Calculated properties

* Mn$_3$Ga$_4$ intermetallic (C2/m), (11$\bar{2}$) facet: DFT (r2SCAN) (remark: on (11−2), next to Mn) E$_a$(CH$_4$(g) dissociative adsorption, r2SCAN) 1.12 eV, r2SCAN energy of CH$_4$ fragments coadsorbed on neighboring sites 0.55 eV, r2SCAN TS energy for CH$_4$ dissociation relative to the gas-phase molecule and clean surface 1.12 eV
* neodymium oxide (Nd$_2$O$_3$) (R$\bar{3}$c), (01$\bar{1}$2) facet: DFT (r2SCAN) (remark: on (01−12), C next to Nd, H to Nd and O) E$_a$(CH$_4$(g) dissociative adsorption, r2SCAN) 0.72 eV, CH$_4$ dissociation barrier relative to the adsorbed molecule at the r2SCAN level 0.93 eV, r2SCAN TS energy for CH$_4$ dissociation relative to the gas-phase molecule and clean surface 0.72 eV
* Ga6 N6 O1 Zn1 (P6$_3$), (10$\bar{1}$0) facet: DFT (r2SCAN) (remark: on the first side of (10−10), C nearest to Ga, H to N) E$_a$(CH$_4$(g) dissociative adsorption, r2SCAN) 0.70 eV, CH$_4$ dissociation barrier relative to the adsorbed molecule at the r2SCAN level 0.88 eV, r2SCAN TS energy for CH$_4$ dissociation relative to the gas-phase molecule and clean surface 0.70 eV
* B1 C1 Mo1 Ta1 (Cmcm), (010) facet: DFT (r2SCAN) (remark: on (010), C next to Ta, H to C and Ta) E$_a$(CH$_4$(g) dissociative adsorption, r2SCAN) 0.85 eV, CH$_4$ dissociation barrier relative to the adsorbed molecule at the r2SCAN level 0.99 eV, r2SCAN TS energy for CH$_4$ dissociation relative to the gas-phase molecule and clean surface 0.85 eV
* calcium aluminum oxide (CaAl$_2$O$_4$) (Cmcm), (130) facet: DFT (r2SCAN) (remark: on (130), C next to Al, H to Al and O) E$_a$(CH$_4$(g) dissociative adsorption, r2SCAN) 0.91 eV, CH$_4$ dissociation barrier relative to the adsorbed molecule at the r2SCAN level 1.05 eV, r2SCAN TS energy for CH$_4$ dissociation relative to the gas-phase molecule and clean surface 0.91 eV
* indium antimonide (InSb), (110) facet: DFT (r2SCAN) (remark: on (110), C next to In, H to In and Sb) E$_a$(CH$_4$(g) dissociative adsorption, r2SCAN) 2.16 eV
* orthorhombic NdVO$_3$, (112) facet: DFT (r2SCAN) (remark: on (112), C next to V, H to O and V) E$_a$(CH$_4$(g) dissociative adsorption, r2SCAN) 0.89 eV, CH$_4$ dissociation barrier relative to the adsorbed molecule at the r2SCAN level 1.11 eV, r2SCAN TS energy for CH$_4$ dissociation relative to the gas-phase molecule and clean surface 0.89 eV
* Sc$_5$Zr$_3$ intermetallic (Amm2), (100) facet: DFT (r2SCAN) (remark: on the ScZr side of (100), next to Sc and Zr) E$_a$(CH$_4$(g) dissociative adsorption, r2SCAN) 0.50 eV, r2SCAN TS energy for CH$_4$ dissociation relative to the gas-phase molecule and clean surface 0.50 eV, r2SCAN energy of CH$_4$ fragments coadsorbed on neighboring sites -1.37 eV
* As1 Rb1 Re1 Te7 W5 (P1), (001) facet: DFT (r2SCAN) (remark: on the Rb side of (001), next to Re) E$_a$(CH$_4$(g) dissociative adsorption, r2SCAN) 0.69 eV, CH$_4$ dissociation barrier relative to the adsorbed molecule at the r2SCAN level 0.80 eV, r2SCAN TS energy for CH$_4$ dissociation relative to the gas-phase molecule and clean surface 0.69 eV
* Pt$_2$Be$_2$Zn intermetallic (P4/mbm), (210) facet: DFT (r2SCAN) (remark: on (210), C next to Be, H to Be and Pt) E$_a$(CH$_4$(g) dissociative adsorption, r2SCAN) 1.06 eV, CH$_4$ dissociation barrier relative to the adsorbed molecule at the r2SCAN level 1.14 eV, r2SCAN TS energy for CH$_4$ dissociation relative to the gas-phase molecule and clean surface 1.06 eV
* SrNiRhGa$_2$ intermetallic (P4/nmm), (001) facet: DFT (r2SCAN) (remark: on the first side of (001), C next to Ni and Sr, H to Ni) E$_a$(CH$_4$(g) dissociative adsorption, r2SCAN) 0.77 eV, CH$_4$ dissociation barrier relative to the adsorbed molecule at the r2SCAN level 0.89 eV, r2SCAN TS energy for CH$_4$ dissociation relative to the gas-phase molecule and clean surface 0.77 eV
* strontium tantalum oxide (Sr$_7$Ta$_2$O$_{12}$) (P2/c), (100) facet: DFT (r2SCAN) (remark: on (100), C next to Sr, H to O and Sr) E$_a$(CH$_4$(g) dissociative adsorption, r2SCAN) 0.70 eV, CH$_4$ dissociation barrier relative to the adsorbed molecule at the r2SCAN level 0.94 eV, r2SCAN TS energy for CH$_4$ dissociation relative to the gas-phase molecule and clean surface 0.70 eV